DFT results

According to vdW-DF-cx, hematite (Fe$_{2}$O$_{3}$) (spin polarization neglected) has a density of states within about 0.4 eV of the Fermi energy of 1.253 states/eV per atom and a total energy with respect to the ferromagnetically initialised solution of 125.0 meV per Fe atom.
At the rev-vdW-DF2 level, Ag5Cu2Sn5 [P3m1] shows a density of states within about 0.4 eV of the Fermi energy of 0.401 states/eV per atom.
According to DFT (r2SCAN), delta3-MoN has a density of states within about 0.4 eV of the Fermi energy of 0.365 states/eV per atom and an energy relative to the WC-type phase of -106.2 meV per atom.
According to DFT (r2SCAN), TaNbS$_{5}$ [Imma] (under 2 GPa) (remark: doubtful: the average over energy may be far from the value at the Fermi level itself, and can even change the other way) has a density of states within about 0.4 eV of the Fermi energy of 0.377 states/eV per atom.
At the vdW-DF2 level, NbMo$_{3}$Se$_{8}$ [Pmm2] (-2.25% biaxial strain parallel to (001)) (remark: doubtful) shows a density of states within about 0.4 eV of the Fermi energy of 0.276 states/eV per atom.
According to DFT (r2SCAN), TaMo$_{3}$S$_{4}$Se$_{4}$ [P3m1] has a density of states within about 0.4 eV of the Fermi energy of 0.188 states/eV per atom.
At the DFT (PBE) level, Ge$_{2}$Sc$_{2}$Te$_{5}$ [P$\bar{3}$m1] (P$\bar{3}$m1-ordered, unlike-pair fraction 0%) shows a density of states within about 0.4 eV of the Fermi energy of 0.512 states/eV per atom.
At the r2SCAN+rVV10 level, Zr4Hf3N7 [C2/m] (+3% biaxial strain in the (001) plane, other dimensions held) shows a density of states within about 0.4 eV of the Fermi energy of 0.302 states/eV per atom.
At the DFT-LDA level, Ti4Si3Ge [Fmmm] shows a density of states within about 0.4 eV of the Fermi energy of 0.646 states/eV per atom.
According to DFT (PBEsol), ScBP$_{2}$ [Amm2] has a density of states within about 0.4 eV of the Fermi energy of 0.221 states/eV per atom.
At the optB88-vdW level, Mo2 Te8 Ti1 W1 [No. 25] shows a density of states within about 0.4 eV of the Fermi energy of 0.439 states/eV per atom.
According to DFT-LDA, Mo3ReS6Se2 [P3m1] (remark: doubtful) has a density of states within about 0.4 eV of the Fermi energy of 0.268 states/eV per atom.
At the SCAN level, HfMo$_{2}$N$_{3}$ [C2/m] (C2/m-ordered, unlike-pair fraction 50%) shows a density of states within about 0.4 eV of the Fermi energy of 0.278 states/eV per atom.
According to DFT-LDA, Ti$_{2}$Sn$_{2}$S$_{5}$Te$_{3}$ [Pm] (-1.2% biaxial strain parallel to (001)) has a density of states within about 0.4 eV of the Fermi energy of 0.365 states/eV per atom.
According to DFT (PBE), B2 MnAu [Pm-3m] (-1.5% biaxial strain in the (111) plane) has a density of states within about 0.4 eV of the Fermi energy of 0.585 states/eV per atom, a largest atomic spin magnetic moment of 3.757 μ_B, a strain-induced change in total energy of 6.085 meV per atom and an avg. in-plane stress (+ = tension) of -3.956 GPa. In experiments on unstrained MnAu (phase not stated), the ordered moment is 4.6 μB (for Mn, neutron diffraction).
According to DFT (PBEsol), hexagonal Laves phase ScRu$_{2}$ (+0.75% biaxial strain parallel to (10$\bar{1}$0)) has a density of states within about 0.4 eV of the Fermi energy of 1.017 states/eV per atom, a strain-induced change in total energy of 1.150 meV per atom and an avg. in-plane stress (+ = tension) of 1.779 GPa.
At the DFT (PBEsol) level, HfZrN$_{2}$ [C2/m] shows a density of states within about 0.4 eV of the Fermi energy of 0.306 states/eV per atom.
According to vdW-DF-C09, Sr$_{4}$SbNbS$_{8}$ [C2/m] (constrained to the Ba$_{4}$SbNbS$_{8}$ lattice) (remark: doubtful: the average over energy may be far from the value at the Fermi level itself, and can even change the other way) has a density of states within about 0.4 eV of the Fermi energy of 0.172 states/eV per atom.
According to DFT (r2SCAN), HfTa$_{2}$NbN$_{4}$ [P3m1] (P3m1-ordered, unlike-pair fraction 10%) has a density of states within about 0.4 eV of the Fermi energy of 0.219 states/eV per atom.
According to revPBE, Ag$_{5}$In$_{3}$Sb$_{4}$ [Pmm2] (-0.8% biaxial strain parallel to (001)) has a density of states within about 0.4 eV of the Fermi energy of 0.369 states/eV per atom.
According to DFT (r2SCAN), TaVN2 [P3m1] has a density of states within about 0.4 eV of the Fermi energy of 0.544 states/eV per atom.
At the DFT (PBE) level, RuW$_{2}$NbO$_{8}$ [Cmmm] (under 12 GPa) (remark: doubtful) shows a density of states within about 0.4 eV of the Fermi energy of 0.299 states/eV per atom.
According to DFT (r2SCAN), Ti$_{2}$NbCN$_{2}$ [Amm2] (+1% biaxial strain parallel to (100)) has a density of states within about 0.4 eV of the Fermi energy of 0.378 states/eV per atom, a strain-induced change in total energy of 4.081 meV per atom and an avg. in-plane stress (+ = tension) of 6.709 GPa.
At the revTPSS level, Hf$_{2}$ZrTaO$_{8}$ [Pmm2] (remark: doubtful) shows a density of states within about 0.4 eV of the Fermi energy of 0.286 states/eV per atom.
According to DFT-LDA, SbB2N3 [Cm] (on the lattice of AlB2N3) has a density of states within about 0.4 eV of the Fermi energy of 0.095 states/eV per atom.
According to WC, VPt2Si3 [Pmc21] (+2.4% biaxial strain in the (001) plane) has a density of states within about 0.4 eV of the Fermi energy of 0.389 states/eV per atom.
According to DFT (PBEsol), IrCS4 [P21/c] (-1.5% uniaxial strain along [100]) has a density of states within about 0.4 eV of the Fermi energy of 0.134 states/eV per atom, a strain-induced change in total energy of 1.758 meV per atom and a longitudinal stress in uniaxial tension (+) or compression (−) of -2.038 GPa.
At the DFT (r2SCAN) level, CoNiGe4 [P4/nmm] shows a density of states within about 0.4 eV of the Fermi energy of 0.366 states/eV per atom.
At the DFT (PBEsol) level, spinel Co$_{3}$S$_{4}$ shows a density of states within about 0.4 eV of the Fermi energy of 0.593 states/eV per atom.
According to DFT-LDA, YCu$_{3}$Te$_{3}$ [R$\bar{3}$] (constrained to the YCu$_{3}$Se$_{3}$ lattice) has a density of states within about 0.4 eV of the Fermi energy of 0.093 states/eV per atom.
According to PBE+rVV10L, AlTaO$_{4}$ [P$\bar{6}$m2] (remark: doubtful) has a density of states within about 0.4 eV of the Fermi energy of 0.679 states/eV per atom.
At the rev-vdW-DF2 level, WMo$_{3}$Te$_{8}$ [Pm] shows a density of states within about 0.4 eV of the Fermi energy of 0.348 states/eV per atom.